Q: What does AM05 give for an In-for-Ti substitution (InTi) (site 2 of 2) in Ti<sub>2</sub>LaKO<sub>6</sub> (Cm, #8) (substituted fraction x = 1/6) (remark: doubtful: it includes the strain energy of another functional's geometry)?
A: The energy of substitution is 6.80 eV.

Q: What does PET-OMat-S (machine-learned potential) give for a Cd-for-Pd substitution (CdPd) in Zn<sub>2</sub>NiPd (Pmmm, #47) (substituted fraction x = 1/8)?
A: The energy of substitution is 1.49 eV.